Calculated properties

RbO3Br [R3m] was studied in DFT-HSE06, where its computed Eg (direct) equals 5.402 eV.